First-principles data

r²SCAN run on trigonal Ni₃₁Si₁₂ in P321, (10-11) surface plane, top layer Si (out of NiSi), then Ni finished: workfunction = 4.8 eV